Sn2Si2CGe3 [Amm2, orthorhombic], -4.5% strain applied along the [001] axis / hybrid DFT (HSE06) (remark: without LO-TO splitting) / ω_max(Γ) 558 cm⁻¹